{"compound": "N≡Ge3 in place of •Ge≡Ge3 near the (001) Ge/GeO2 interface", "system": "1.4 Å deep in Ge, measured from interface 2", "method": "HISS", "remark": "one site in one model; a metastable level in HSE06; the same calculation in HSE06 missed its lab check", "0/-1 trap level above the germanium valence band edge [eV]": 0.55, "-1/-2 trap level above the germanium valence band edge [eV]": 0.57}
{"compound": "H_i in the interfacial region of HfO2 on Ge(001)", "system": "3.8 Å into the amorphous HfO2 from interface 1, the upper (001) face of Ge against HfO2, bonded to 1 O at charge +1, bonded to 3 Hf at charge -1", "method": "TASK", "remark": "one site in one model; a metastable level in HSE06; includes a wider rearrangement of the stack; its rebonding leaves an atom further out short of a bond; the same calculation in HSE06 missed its lab check", "0/-1 trap level above the germanium valence band edge [eV]": 0.04}